First-principles data

Zr adatom defect on a suspended 1T-ZrS2 monolayer
functional: HSE06 hybrid DFT
remark: such sites, shapes and spins missed their lab check
net spin moment (charge +1): 3 μB
net spin moment (charge -1): 1 μB
net spin moment (charge -2): 0.0 μB

interstitial C near the interface of SiO2 with the ±c faces of 4H-SiC, 1.0 Å into the amorphous SiO2 from interface 1, the Si face, (0001), of 4H-SiC against SiO2, bonded to 1 H + 1 O + 1 Si at charge +2, bonded to 1 O + 3 Si at charge -2
functional: HSE06 hybrid DFT
remark: one site in one model; the defect moves or rebonds away from this site
net spin moment (charge state +1): 1 μB
length of the C atom's shortest bond, to H (charge state +1): 1.096 Å
intrinsic atomic orbital (IAO) charge of the C atom (charge state +1): -0.31 e
largest Hirshfeld spin of one atom, on C (charge state +1): 0.45 μB

Zn_Mo in free-standing monolayer 2H-MoTe2
functional: HSE06 hybrid DFT
remark: such sites, shapes and spins missed their lab check
net spin moment (charge +1): 5 μB
distance from the Zn atom to its nearest neighbour, Te (charge +1): 2.75 Å
Bader charge of the Zn atom (charge +1): 0.53 e
distance from the Zn atom to its nearest neighbour, Te (charge 0): 2.73 Å
Bader charge of the Zn atom (charge 0): 0.60 e
distance from the Zn atom to its nearest neighbour, Te (charge -1): 2.67 Å

missing O atom with N added, near the boundary of amorphous HfO2 on amorphous InGaZn4O7, z = 2.7 Å into amorphous InGaZn4O7, with z = 0 at interface 1
functional: HSE06 hybrid DFT
remark: one site in one model
net spin moment (charge state +3): 2 μB
length of the N atom's shortest bond, to O (charge state +3): 1.241 Å
intrinsic atomic orbital (IAO) charge of the N atom (charge state +3): -0.32 e
largest Hirshfeld spin of one atom, on N (charge state +3): 1.10 μB

near-interface O vacancy with added NH, for a-Al2O3 on a-InGaZn4O7, z = 0.2 Å into amorphous Al2O3, with z = 0 at interface 1
functional: HSE06 hybrid DFT
remark: one site in one model
net spin moment (charge state 0): 0.00 μB

isolated Cl atom on suspended pristine monolayer h-BN, TS geometry for crossing the membrane
functional: HSE06-D3(BJ) on r²SCAN+rVV10 geometries
remark: bonds of the sheet break open
net spin moment: 1 μB
calculated gap between the filled and empty levels at Γ (in a periodic sheet of 72 atoms): 2.65 eV

one H2O molecule on free-standing pristine monolayer 1H-MoS2, at its physisorption site
functional: r²SCAN+rVV10
net spin moment: 0.00 μB

O dangling bond (backed by one Si) near the interface of SiO2 on Si(001) under 1.5% biaxial tension, z = 5.4 Å into amorphous SiO2, with z = 0 at interface 1
functional: HSE06 hybrid DFT
remark: one site in one model
net spin moment (charge state 0): 1 μB
length of the O atom's shortest bond, to Si (charge state 0): 1.653 Å
intrinsic atomic orbital (IAO) charge of the O atom (charge state 0): -0.51 e
largest Hirshfeld spin of one atom, on O (charge state 0): 0.87 μB

H-adatom-decorated Mo_W in isolated 1L 2H-WS2
functional: HSE06 hybrid DFT
remark: such sites, shapes and spins missed their lab check
net spin moment (charge +1): 0.0 μB
distance from the Mo atom to its nearest neighbour, S (charge +1): 2.36 Å
Bader charge of the Mo atom (charge +1): 1.25 e
distance from the H atom to its nearest neighbour, S (charge +1): 1.35 Å
height of the H atom above the sheet's outer atomic plane (charge +1): 1.25 Å
Bader charge of the H atom (charge +1): 0.11 e

an In vacancy with added H near the interface of amorphous HfO2 on amorphous In2O3, 3.0 Å into the amorphous In2O3 from interface 1
functional: HSE06 hybrid DFT
remark: one site in one model; a broken-symmetry spin state; its depth differs with its charge
net spin moment (charge state +3): 1 μB
length of the H atom's shortest bond, to O (charge state +3): 0.967 Å
intrinsic atomic orbital (IAO) charge of the H atom (charge state +3): 0.37 e
largest Hirshfeld spin of one atom, on O (charge state +3): 0.95 μB

an extra Al atom in hydrogenated amorphous silicon carbide (SiC:H) with 42% H, charge +1, mean over cells' lowest sites
functional: r2SCAN meta-GGA
remark: the glass is a bond-switching model
net spin moment: 0 μB

near-interface oxygen vacancy in a-Al2O3/a-SiO2, within a-Al2O3, 4.4 Å beyond interface 1, first shell of 3 Al
functional: HSE06 hybrid DFT
remark: one site in one model
net spin moment (charge state -1): 1 μB
shortest distance across the vacancy, Al-Al (charge state -1): 2.56 Å
largest Hirshfeld spin of one atom, on Al (charge state -1): 0.22 μB

interstitial H atom in the vicinity of the a-Al2O3/a-InGa3Zn2O8 interface, host a-Al2O3, depth from interface 2: 2.4 Å, bonded neighbors: 1 O at q = +1, 2 Al at q = -1
functional: HSE06 hybrid DFT
remark: one site in one model
net spin moment (charge state +1): 0.00 μB
length of the H atom's shortest bond, to O (charge state +1): 1.026 Å
intrinsic atomic orbital (IAO) charge of the H atom (charge state +1): 0.38 e

a Ga vacancy near the interface of Al2O3 on GaN(0001), 6.1 Å into the GaN from interface 1, the Ga face, (0001), of GaN against Al2O3, at a site bonded to 4 N
functional: HSE06 hybrid DFT
remark: one site in one model; the defect moves or rebonds away from this site
net spin moment (charge state +4): 1 μB
shortest distance across the vacancy, N-N (charge state +4): 1.42 Å
largest Hirshfeld spin of one atom, on N (charge state +4): 0.42 μB

Si_B–V_N complex in free-standing monolayer h-BN
functional: HSE06 hybrid DFT
remark: such sites, shapes and spins missed their lab check
net spin moment (charge 0): 0.0 μB
distance from the Si atom to its nearest neighbour, N (charge 0): 1.77 Å
Bader charge of the Si atom (charge 0): 2.43 e
net spin moment (charge -1): 1 μB
distance from the Si atom to its nearest neighbour, N (charge -1): 1.85 Å
Bader charge of the Si atom (charge -1): 2.37 e

V_O with 2 added H near the a-Al2O3/a-InGaZnO4 interface, z = 1.2 Å into amorphous Al2O3, with z = 0 at interface 1
functional: HSE06 hybrid DFT
remark: one site in one model
net spin moment (charge state 0): 0.00 μB

one excess In atom in amorphous Si-rich silicon nitride (SiN) hydrogenated to 13 at.% H, q = +1, average of the lowest-energy sites of the cells
functional: r2SCAN meta-GGA
remark: the glass is a bond-switching model
net spin moment: 0 μB

missing O atom with H added, near the boundary of amorphous HfO2 on amorphous SiO2, z = 0.3 Å into amorphous HfO2, with z = 0 at interface 1
functional: HSE06 hybrid DFT
remark: one site in one model
net spin moment (charge state +1): 0.00 μB
length of the H atom's shortest bond, to Si (charge state +1): 1.493 Å
intrinsic atomic orbital (IAO) charge of the H atom (charge state +1): -0.22 e

Si_S defect in a free-standing 1T-SnS2 monolayer
functional: HSE06 hybrid DFT
remark: the same atoms are lower as another defect; such sites, shapes and spins missed their lab check
net spin moment (charge 0): 0.0 μB
distance from the Si atom to its nearest neighbour, S (charge 0): 2.15 Å
Bader charge of the Si atom (charge 0): 0.81 e
net spin moment (charge -1): 1 μB
distance from the Si atom to its nearest neighbour, Sn (charge -1): 2.59 Å
Bader charge of the Si atom (charge -1): -0.01 e

an extra Ru atom in hydrogenated amorphous silicon carbide (SiC:H) with 42% H, charge +1, mean over cells' lowest sites
functional: r2SCAN meta-GGA
remark: the glass is a bond-switching model
net spin moment: 1 μB

a Si dangling bond (backed by two O and one Si) with added F near the interface of SiO2 on Si0.75Ge0.25(110) strained to Si, 1.4 Å into the amorphous SiO2 from interface 1
functional: HSE06 hybrid DFT
remark: one site in one model
net spin moment (charge state 0): 0.00 μB
length of the F atom's shortest bond, to Si (charge state 0): 1.589 Å
intrinsic atomic orbital (IAO) charge of the F atom (charge state 0): -0.54 e

near-interface oxygen vacancy in a-SiO2/a-InGaZnO4, a-InGaZnO4 side, 0.7 Å from interface 2, local coordination 1 In + 1 Si + 1 Zn
functional: HSE06 hybrid DFT
remark: one site in one model
net spin moment (charge state +1): 1 μB
shortest distance across the vacancy, Zn-In (charge state +1): 3.39 Å
largest Hirshfeld spin of one atom, on In (charge state +1): 0.42 μB

Re on W's site in free-standing monolayer 2H-WTe2
functional: HSE06 hybrid DFT
remark: such sites, shapes and spins missed their lab check
net spin moment (charge +1): 0.0 μB
distance from the Re atom to its nearest neighbour, Te (charge +1): 2.68 Å
Bader charge of the Re atom (charge +1): 0.13 e
net spin moment (charge 0): 1 μB
distance from the Re atom to its nearest neighbour, Te (charge 0): 2.64 Å
Bader charge of the Re atom (charge 0): 0.17 e

vacant O site with H and F introduced, near the interface of amorphous HfO2 on amorphous InGa3Zn2O8, z = 0.7 Å into amorphous InGa3Zn2O8, with z = 0 at interface 1
functional: HSE06 hybrid DFT
remark: one site in one model
net spin moment (charge state +2): 0.00 μB

silicon vacancy (V_Si) in the vicinity of the Si(001)-Si4O5N2 interface, Si side of interface 2, 3.3 Å in, site bound to 4 Si
functional: HSE06 hybrid DFT
remark: one site in one model; the carrier is trapped on other atoms nearby
net spin moment (charge state +1): 1 μB
shortest distance across the vacancy, Si-Si (charge state +1): 2.49 Å
largest Hirshfeld spin of one atom, on Si (charge state +1): 0.53 μB

N-vacancy defect near the interface between Si2N2O and Si(001), within a-Si2N2O, 0.7 Å beyond interface 2, first shell of 3 Si
functional: HSE06 hybrid DFT
remark: one site in one model; the defect moves or rebonds away from this site
net spin moment (charge state 0): 1 μB
shortest distance across the vacancy, Si-Si (charge state 0): 2.99 Å
largest Hirshfeld spin of one atom, on Si (charge state 0): 0.42 μB

an N vacancy with added Cl near the interface of SiO2 on Si3N4, 1.1 Å into the amorphous SiO2 from interface 1
functional: HSE06 hybrid DFT
remark: one site in one model
net spin moment (charge state +2): 0.00 μB
length of the Cl atom's shortest bond, to Si (charge state +2): 2.125 Å
intrinsic atomic orbital (IAO) charge of the Cl atom (charge state +2): -0.09 e

near-interface oxygen vacancy in a-Hf0.5Zr0.5O2/a-SiO2, layer: amorphous Hf0.5Zr0.5O2, distance from interface 1: 0.3 Å, bonded atoms: 1 Si + 1 Zr
functional: HSE06 hybrid DFT
remark: one site in one model
net spin moment (charge state +2): 0.00 μB
shortest distance across the vacancy, Si-Zr (charge state +2): 3.57 Å

Fe interstitial inside the layer of free-standing monolayer 2H-MoSe2
functional: HSE06 hybrid DFT
remark: the same atoms are lower as another defect; such sites, shapes and spins missed their lab check
net spin moment (charge +1): 3 μB
distance from the Fe atom to its nearest neighbour, Se (charge +1): 2.26 Å
height of the Fe atom above the sheet's outer atomic plane (charge +1): 0.07 Å
Bader charge of the Fe atom (charge +1): 0.41 e
net spin moment (charge 0): 4 μB
distance from the Fe atom to its nearest neighbour, Se (charge 0): 2.25 Å

C DB backed by three Si atoms near the 4H-SiC(0001)/Al2O3 interface, depth 1.0 Å in the 4H-SiC, Al2O3 on C-face (000-1), interface 2
functional: HSE06 hybrid DFT
remark: one site in one model
net spin moment (charge state +1): 0.00 μB
length of the C atom's shortest bond, to Si (charge state +1): 1.855 Å
intrinsic atomic orbital (IAO) charge of the C atom (charge state +1): -0.60 e

one Sb atom on free-standing monolayer 1T-SnS2 with two S vacancies, one in each face and as close as they can be, where it lands
functional: r²SCAN+rVV10
remark: the spin state depends on the k-mesh
net spin moment: 1 μB

Ti interstitial inside the layer of free-standing monolayer 2H-WSe2
functional: HSE06 hybrid DFT
remark: the same atoms are lower as another defect; such sites, shapes and spins missed their lab check
net spin moment (charge +1): 1 μB
distance from the Ti atom to its nearest neighbour, Se (charge +1): 2.36 Å
Bader charge of the Ti atom (charge +1): 1.40 e
net spin moment (charge 0): 0.0 μB
distance from the Ti atom to its nearest neighbour, Se (charge 0): 2.38 Å
Bader charge of the Ti atom (charge 0): 1.42 e